r2SCAN gives C6H16I2N2Pt (space group C2/c, no. 15) a r2SCAN band gap before spin-orbit correction of 2.58 eV.

r2SCAN gives C14H11BrN2O4 (space group P-1, no. 2) a r2SCAN band gap before spin-orbit correction of 1.81 eV.

r2SCAN gives Tl2CeS2Br2 (space group I4/mmm, no. 139) a r2SCAN band gap before spin-orbit correction of 0.93 eV.

r2SCAN predicts that KLuBeSe3 (space group Cmcm) has a r2SCAN band gap before spin-orbit correction of 2.49 eV.